Calculated properties

Within PBEsol+DMFT, In_{Sb} in CuZr6Sb2 in P-62m (x_In = 25%) is found to have a max. long-lived d moment (PM state) of 0.011 μ_B and a largest equal-time local magnetic moment of any d shell of 0.530 μ_B.